AgRhTe4 [P21/c], slab: large | RPBE | ΔE_OH* − ΔE_OOH* calculated with RPBE: -3.125 eV